## vacancy-ordered double perovskite Rb2PtCl6, (001) in-plane biaxial strain of +0.5%
vdW-DF2 results
strain energy per atom: 0.109 meV/atom
avg. in-plane stress (+ = tension): 0.110 GPa

## ordered NiGe0.5Si0.5 [P4/nmm], (001) in-plane biaxial strain of +3%
PET-OMat-S (machine-learned potential) results
strain energy per atom: 15.09 meV/atom
avg. in-plane stress (+ = tension): 6.236 GPa

## MgHg2Zn3Te6 [P3m1], biaxially strained by -3.6% in the (10-10) plane, cell otherwise fixed
SevenNet-l3i5 (machine-learned potential) results
strain energy per atom: 24.41 meV/atom
avg. in-plane stress (+ = tension): -3.532 GPa

## BaNiCu2 [R3m], (0001) in-plane biaxial strain of -2%
MACE-MPA-0 (machine-learned potential) results
strain energy per atom: 9.083 meV/atom
avg. in-plane stress (+ = tension): -3.465 GPa

## ZnS [P3m1], -2% biaxial strain in the (10-10) plane
Stillinger-Weber (force field) results
strain energy per atom: 5.720 meV/atom
avg. in-plane stress (+ = tension): -2.548 GPa

## BaSrY2O5 [P-1], biaxially strained by +1.5% in the (001) plane, cell otherwise fixed
r2SCAN results
strain energy per atom: 5.153 meV/atom
avg. in-plane stress (+ = tension): 3.438 GPa

## MnCoBi3 [Cmmm], +5.4% [001]/[010] shear strain
PET-OMat-S (machine-learned potential) results
strain energy per atom: 1.131 meV/atom
τ: 0.316 GPa

## Sc5Ag4Zn [P4/mmm], ε_[110] = -4.5%, uniaxial
PET-OMAD-S (machine-learned potential) results
strain energy per atom: 10.73 meV/atom
uniaxial stress σ (positive in tension): -3.865 GPa

## ordered BaSn0.25Ge0.75O3 [P1], biaxially strained by +2% in the (001) plane, cell otherwise fixed
PET-OMAD-S (machine-learned potential) results
strain energy per atom: 5.342 meV/atom
avg. in-plane stress (+ = tension): 2.349 GPa

## HfScIr2 [P4_2/mmc], ε_[100] = +1.2%, uniaxial
r2SCAN results
strain energy per atom: -6.521 meV/atom
uniaxial stress σ (positive in tension): -2.007 GPa

## Mn5Ni [Amm2], ε_[010] = +1%, uniaxial
SevenNet-0 (machine-learned potential) results
strain energy per atom: 0.581 meV/atom
uniaxial stress σ (positive in tension): 1.655 GPa

## stannite Cu2CdSnSe4 [I-42m], +2.25% shear strain between [100] and [001]
PET-MAD-S 1.6 (machine-learned potential) results
strain energy per atom: 1.183 meV/atom
τ: 0.671 GPa

## Rb3TcO4 [I-42m], -2% uniaxial strain along [100]
PBEsol results
strain energy per atom: 1.277 meV/atom
uniaxial stress σ (positive in tension): -0.954 GPa

## SbS [P-3m1], +0.5% biaxial strain in the (0001) plane
rVV10 results
strain energy per atom: 0.362 meV/atom
avg. in-plane stress (+ = tension): 0.436 GPa

## Ta5Mn4Ir [P4/mmm], ε_[110] = +2.4%, uniaxial
PET-OMat-S (machine-learned potential) results
strain energy per atom: 5.069 meV/atom
uniaxial stress σ (positive in tension): 4.656 GPa

## TiO2(B) [C2/m], +1% uniaxial strain along [100], other dimensions held
PBEsol results
strain energy per atom: 0.887 meV/atom
uniaxial stress σ (positive in tension): 2.868 GPa

## CuGa4AlTe8 [P-42m], ε_[001] = +3%, uniaxial
PET-OMat-S (machine-learned potential) results
strain energy per atom: 2.823 meV/atom
uniaxial stress σ (positive in tension): 0.983 GPa

## Hf2ZrCo [Cmc21], -0.8% uniaxial strain along [100]
PET-MAD-S 1.6 (machine-learned potential) results
strain energy per atom: 0.529 meV/atom
uniaxial stress σ (positive in tension): -1.080 GPa

## Sn2GeSeTe2 [P3m1], -3% biaxial strain in the (0001) plane
PBEsol results
strain energy per atom: 11.83 meV/atom
avg. in-plane stress (+ = tension): -1.187 GPa

## Ta3W13 [Amm2], ε_[010] = -1%, uniaxial
EAM (force field) results
strain energy per atom: 1.839 meV/atom
uniaxial stress σ (positive in tension): -3.637 GPa

## MnGa2Al6 [P-62m], uniaxially strained by +2% along [0001], zero transverse strain
r2SCAN results
strain energy per atom: 2.598 meV/atom
uniaxial stress σ (positive in tension): 2.584 GPa

## Ge-III, (001) in-plane biaxial strain of +1%
Tersoff (force field) results
strain energy per atom: 1.445 meV/atom
avg. in-plane stress (+ = tension): 1.056 GPa

## GeSi6C [Amm2], ε_[001] = +1.5%, uniaxial
PET-MAD-S 1.6 (machine-learned potential) results
strain energy per atom: 1.632 meV/atom
uniaxial stress σ (positive in tension): 1.979 GPa

## ScMn2Al5 [I4/mmm], (001) in-plane biaxial strain of -0.8%
PET-OMat-S (machine-learned potential) results
strain energy per atom: 1.189 meV/atom
avg. in-plane stress (+ = tension): -1.511 GPa